DFT results

Ti6Nb3Fe2Co (Cmmm) / AM05 (remark: doubtful: it includes the strain energy of another functional's geometry) / mixing enthalpy with respect to P4/mmm Ti2NbCo and P4/mmm Ti2NbFe 5.298 meV per atom